Computed values

Crystal & System & Functional & Remark & Result \\
\hline
amorphous InGaZnO4 of low density (4.75 g/cm³) & Ga atom (bonded to 4 O; 3.54 Å from the defect) at an O vacancy holding two H (charge 0; as two H on metals; the missing O was bonded to 2 In, 1 Ga and 1 Zn; nearest metals In at 2.0 Å, Ga at 2.3 Å, In at 2.5 Å, Zn at 2.5 Å and Zn at 3.4 Å) & r2SCAN & such values missed their lab check; a learned potential made the glass; the sign means little, as η is near 1 & C_Q(⁷¹Ga) -18.2 MHz; η$_Q$ 0.91 \\
amorphous In-Ga-Zn oxide (In:Ga:Zn = 1:3:2) & Ga atom (bonded to 4 O; 3.27 Å from the defect) at an O vacancy (charge +2; the missing O was bonded to 1 In, 1 Ga and 2 Zn; nearest metals In at 2.4 Å, Zn at 2.5 Å, Zn at 2.8 Å, Ga at 3.0 Å and Ga at 3.3 Å) & r2SCAN & such values missed their lab check; a learned potential made the glass & C_Q(⁷¹Ga) 13.8 MHz; η$_Q$ 0.70 \\
glassy Ga$_2$O$_3$ & Ga atom (bonded to 4 O at 1.83 to 1.94 Å), pristine, quenched model 3 & r2SCAN with semicore states & such values missed their lab check; a learned potential made the glass & C_Q(⁷¹Ga) 23.9 MHz \\
amorphous indium gallium zinc oxide with an atomic ratio of In:Ga:Zn = 3:1:1 & Ga atom (bonded to 4 O; 3.53 Å from the defect) at an O vacancy (charge 0; the missing O was bonded to 3 In; nearest metals In at 1.9 Å, In at 1.9 Å, In at 2.0 Å, Ga at 3.5 Å and In at 3.8 Å) & LAK on r2SCAN geometries & such values missed their lab check; a learned potential made the glass & C_Q(⁷¹Ga) -21.0 MHz \\
amorphous indium gallium zinc oxide with an atomic ratio of In:Ga:Zn = 1:1:2 & Ga atom (bonded to 4 O at 1.83 to 1.85 Å), pristine, quenched model 3 & r2SCAN with semicore states & such values missed their lab check; a learned potential made the glass & C_Q(⁷¹Ga) 7.4 MHz \\
amorphous In-Ga-Zn oxide (In:Ga:Zn = 2:3:1) & Ga atom (with a share of the trapped electrons; neighbours O at 1.93, 1.95 and 1.99 Å; nearest metal Zn at 2.51 Å; 1.77 Å from the defect) at an O vacancy holding one H (charge -1; as H on metal; the missing O was bonded to 1 In, 2 Ga and 1 Zn; nearest metals Zn at 1.5 Å, Ga at 1.8 Å, Ga at 2.1 Å, Zn at 2.6 Å and In at 3.6 Å) & LAK on r2SCAN geometries & such values missed their lab check; a learned potential made the glass; metals trap two of the electrons, and in HSE06 such forms are almost never as stable as charge +1 & C_Q(⁷¹Ga) -28.2 MHz; η$_Q$ 0.10 \\
amorphous indium gallium zinc oxide with an atomic ratio of In:Ga:Zn = 1:2:1 & Ga atom (bonded to 4 O; to 5 O without the defect; 2.37 Å from the defect) at an O vacancy holding one H (charge +1; as H on metal; the missing O was bonded to 1 In, 2 Ga and 1 Zn; nearest metals Zn at 1.9 Å, In at 2.0 Å, Ga at 2.4 Å, Ga at 2.9 Å and Ga at 3.2 Å) & HSE06 on r2SCAN geometries & such values missed their lab check; a learned potential made the glass; includes a lasting rearrangement of the glass & C_Q(⁷¹Ga) 24.6 MHz \\
amorphous indium gallium zinc oxide with an atomic ratio of In:Ga:Zn = 5:1:6 & Ga atom (bonded to 5 O; 3.75 Å from the defect) at an O vacancy holding one H (charge -1; as H on metal; the missing O was bonded to 2 In and 2 Zn; nearest metals Zn at 2.0 Å, Zn at 2.1 Å, In at 2.1 Å, In at 2.3 Å and In at 3.7 Å) & r2SCAN & such values missed their lab check; a learned potential made the glass; metals trap two of the electrons, and in HSE06 such forms are almost never as stable as charge +1; includes a lasting rearrangement of the glass; the sign means little, as η is near 1 & C_Q(⁷¹Ga) -15.4 MHz; η$_Q$ 0.90 \\
indium gallium oxide (amorphous, 1 In per 5 Ga) & Ga atom (bonded to 6 O; 3.35 Å from the defect) at interstitial H (charge +1; as a hydroxyl; nearest metals In at 2.4 Å, Ga at 2.5 Å, In at 2.6 Å, Ga at 3.0 Å and Ga at 3.4 Å) & r2SCAN & such values missed their lab check; a learned potential made the glass & C_Q(⁷¹Ga) -10.9 MHz; η$_Q$ 0.55 \\
indium gallium oxide (amorphous, 1 In per 2 Ga) & Ga atom (bonded to 6 O; to 5 O without the defect; 2.35 Å from the defect) at interstitial H (charge -1; as a hydroxyl; nearest metals Ga at 2.3 Å, Ga at 2.5 Å, In at 2.7 Å, Ga at 2.9 Å and In at 3.1 Å) & HSE06 on r2SCAN geometries & such values missed their lab check; a learned potential made the glass; metals trap two of the electrons, and in HSE06 such forms are almost never as stable as charge +1 & C_Q(⁷¹Ga) 10.8 MHz \\
amorphous indium gallium zinc oxide with an atomic ratio of In:Ga:Zn = 2:2:1 & Ga atom (bonded to 4 O at 1.81 to 1.90 Å) (the lower in coupling of 2 such), pristine, quenched model 1 & r2SCAN & such values missed their lab check; a learned potential made the glass & C_Q(⁷¹Ga) -16.2 MHz; η$_Q$ 0.08 \\